First-principles data

Task: estimate the GLLB-SC result for Pb$_{3}$HgS$_{2}$Se$_{2}$ in Cm.
Answer: hole mass (harmonic mean over directions) 0.502 m_e

Q: What does r2SCAN+D3(BJ) give for ordered AlSe$_{0.5}$S$_{0.5}$ in P3m1 (under biaxial strain of +1.5% in the (0001) plane)?
A: The hole mass (harmonic mean over directions) is 0.588 m_e, the energy relative to the unstrained cell is 4.315 meV/atom and the mean in-plane stress, positive in tension is 1.951 GPa.

Task: estimate the DFT (r2SCAN) result for Y$_{2}$GeSiO$_{7}$ in Cm (+3% strain along [001], no Poisson relaxation) (remark: doubtful).
Answer: hole mass (harmonic mean over directions) 3.513 m_e

Q: What does DFT (LDA) give for ordered W$_{0.25}$Mo$_{0.75}$Te$_{2}$ in Imm2?
A: The hole mass (harmonic mean over directions) is 1.353 m_e.

Q: What does WC give for tetragonal WO$_{3}$ in P4/ncc (under biaxial strain of +3.6% in the (001) plane) (remark: doubtful)?
A: The hole mass (harmonic mean over directions) is 1.540 m_e.

Q: What does DFT-PBEsol give for W2MoO9 in P-3m1 (-1.2% biaxial strain in the (11-20) plane) (remark: doubtful: the gap is so narrow that the bands may be inverted)?
A: The hole mass (harmonic mean over directions) is 1.677 m_e.

Task: estimate the DFT-PBEsol result for KScTi$_{2}$O$_{6}$ in Pmm2.
Answer: hole mass (harmonic mean over directions) 2.210 m_e

Q: What does GLLB-SC give for Cd$_{2}$ZnS$_{2}$Se in P3m1 (+2.25% equibiaxial strain in (0001), other strain components zero)?
A: The hole mass (harmonic mean over directions) is 0.429 m_e.

Q: What does DFT-PBE give for BaSrTi$_{2}$O$_{6}$ in Pm (+2.25% strain along [010], no Poisson relaxation) (remark: doubtful: the cells may differ in a second way, such as a distortion that only some of them made, so their differences needn't come from the stated change)?
A: The hole mass (harmonic mean over directions) is 1.181 m_e.

Task: estimate the AM05 result for La$_{2}$SiGeO$_{7}$ in Cm (remark: doubtful).
Answer: hole mass (harmonic mean over directions) 1.594 m_e

Task: estimate the DFT (LDA) result for Al$_{3}$SbAs$_{2}$ in P3m1 (under biaxial strain of -3% in the (0001) plane).
Answer: hole mass (harmonic mean over directions) 0.245 m_e, energy relative to the unstrained cell 21.21 meV/atom and mean in-plane stress, positive in tension -4.878 GPa

Task: estimate the vdW-DF2 result for CdZn$_{2}$SeTe$_{2}$ in Cm.
Answer: hole mass (harmonic mean over directions) 0.152 m_e

Q: What does DFT (LDA) give for cubic BaSnO$_{3}$ ([001] axis strained uniaxially by +1%) (remark: doubtful)?
A: The hole mass (harmonic mean over directions) is 0.994 m_e.

Task: estimate the DFT (LDA) result for cubic CsTlCl$_{3}$ in Fm$\bar{3}$m ([111] axis strained uniaxially by +1.5%).
Answer: hole mass (harmonic mean over directions) 0.475 m_e, energy relative to the unstrained cell 0.143 meV/atom and uniaxial stress, positive in tension 0.081 GPa

Q: What does DFT-PBE give for La2YAl3O9 in Cmmm (+1% biaxial strain in the (001) plane) (remark: doubtful)?
A: The hole mass (harmonic mean over directions) is 0.873 m_e.

Task: estimate the optB88-vdW result for WMoS$_{3}$Se in P3m1 (under biaxial strain of -1% in the (0001) plane).
Answer: hole mass (harmonic mean over directions) 0.851 m_e, energy relative to the unstrained cell 3.219 meV/atom and mean in-plane stress, positive in tension -2.754 GPa

Task: estimate the PBE+D3 result for Mg$_{4}$SnSiO$_{8}$ in F$\bar{4}$3m.
Answer: hole mass (harmonic mean over directions) 3.130 m_e

Q: What does optB88-vdW give for Li$_{2}$TaVO$_{6}$ in R3 (+3% strain along [0001], no Poisson relaxation)?
A: The hole mass (harmonic mean over directions) is 1.912 m_e, the energy relative to the unstrained cell is 5.181 meV/atom and the uniaxial stress, positive in tension is 6.143 GPa.

Task: estimate the DFT (r2SCAN) result for ScAlO$_{3}$ in R32 (remark: doubtful).
Answer: hole mass (harmonic mean over directions) 1.741 m_e

Q: What does DFT-PBE give for YNbO$_{4}$ in P$\bar{4}$m2 (remark: doubtful)?
A: The hole mass (harmonic mean over directions) is 1.391 m_e.

Task: estimate the DFT (r2SCAN) result for ordered Ga$_{0.25}$Al$_{0.75}$N in P$\bar{4}$m2 (under biaxial strain of -1.2% in the (110) plane) (remark: doubtful).
Answer: hole mass (harmonic mean over directions) 0.707 m_e

Q: What does DFT-PBE give for ordered Sn$_{0.125}$Si$_{0.875}$C in Cm ([001] axis strained uniaxially by -1.5%)?
A: The hole mass (harmonic mean over directions) is 0.758 m_e, the energy relative to the unstrained cell is 3.261 meV/atom and the uniaxial stress, positive in tension is -6.197 GPa.

Task: estimate the DFT-PBEsol result for ordered Mg$_{0.5}$Zn$_{0.5}$O in Cm ([010] axis strained uniaxially by +2.4%).
Answer: hole mass (harmonic mean over directions) 0.965 m_e, energy relative to the unstrained cell 2.251 meV/atom and uniaxial stress, positive in tension 2.587 GPa

Task: estimate the DFT (LDA) result for GeSi$_{2}$ in C2/m ([100] axis strained uniaxially by -1.5%) (remark: doubtful: the gap is so narrow that the bands may be inverted).
Answer: hole mass (harmonic mean over directions) 0.215 m_e

Q: What does DFT-PBEsol give for NaLaHf$_{2}$O$_{6}$ in Imm2 (remark: doubtful)?
A: The hole mass (harmonic mean over directions) is 1.874 m_e.

Task: estimate the WC result for ordered Zr$_{0.5}$Ti$_{0.5}$O$_{2}$ in I$\bar{4}$m2.
Answer: hole mass (harmonic mean over directions) 2.652 m_e

Q: What does DFT (LDA) give for KBe$_{2}$BO$_{3}$H$_{2}$ in R32?
A: The hole mass (harmonic mean over directions) is 2.041 m_e.

Q: What does GLLB-SC give for SnSi$_{2}$O$_{6}$ in C2 (remark: doubtful)?
A: The hole mass (harmonic mean over directions) is 3.527 m_e.

Task: estimate the DFT-PBEsol result for In$_{2}$Al$_{2}$P$_{3}$Sb in Amm2 (ordered, space group Ima2).
Answer: hole mass (harmonic mean over directions) 0.182 m_e, highest zone-centre vibration of the computed cell 412.7 cm⁻¹ and energy relative to the Cmm2 order 8.645 meV/atom

Task: estimate the r2SCAN+D3(BJ) result for B$_{4}$N$_{3}$P in R$\bar{3}$m (under +1.5% shear between [1$\bar{1}$00] and [11$\bar{2}$0]) (remark: doubtful).
Answer: hole mass (harmonic mean over directions) 1.026 m_e

Task: estimate the DFT-PBE result for Ga2Al2NP3 in Cm.
Answer: hole mass (harmonic mean over directions) 0.319 m_e and energy relative to the C2 order 0.556 meV/atom

Task: estimate the PBE+D3 result for K5RbCl6 in C2/m.
Answer: hole mass (harmonic mean over directions) 1.791 m_e